DFT results

When Ag1 W4(010) surface (space group #69) (6.7 Å slab) is calculated with GGA-PBE, the mean nearest-neighbor separation is 2.694 angstrom, the separation of the film's two opposite outermost atomic planes is 4.775 angstrom and the shortest nearest-neighbor distance is 2.637 angstrom.